First-principles data

Formula & Space group & Case & Method & Remark & Result \\
\hline
tetragonal Zr10CrSb5 & I422, tetragonal & uniaxial [110] strain of +2% & DFT (PBEsol) & - & lattice parameter a 11.16 angstrom; lattice parameter c 5.458 angstrom; density ρ 7.692 g/cm^3; mean nearest-neighbour distance 2.829 angstrom; shortest Sb–neighbor distance in the first coordination shell 2.729 angstrom; largest Sb–ligand distance in the first coordination shell 3.265 angstrom \\
monoclinic KCuO & C2/c, monoclinic & under 2.5 GPa & DFT (r2SCAN) & - & calculated minimum direct energy gap 1.874 eV \\
rhombohedral PdCoOS & R3m, rhombohedral & - & AM05 & - & volume 13 Å³ per atom \\
WPI & - & sheet, on the lattice of WPBr & hybrid DFT (HSE06) & doubtful: the step to a band edge, which was taken from another method's bands, may not hold here & calculated minimum direct energy gap 0.706 eV \\